With r²SCAN+SOC, we obtain for AlZn3Pd4Sr2 in P-4m2 a density of states N(E) averaged over approximately EF ± 0.4 eV of 0.392 states/eV per atom.

With rMS-RPBEl, we obtain for La4PtPd3 in Pmm2 a density of states N(E) averaged over approximately EF ± 0.4 eV of 0.742 states/eV per atom.

With r²SCAN-L, we obtain for an In-on-Ga substitution in GaCa3O in Pm-3m (1 in 8) a density of states N(E) averaged over approximately EF ± 0.4 eV of 0.544 states/eV per atom.

Calculations on CdZn2CuTi3Si2 in Amm2 with r²SCAN yield a density of states N(E) averaged over approximately EF ± 0.4 eV of 0.734 states/eV per atom.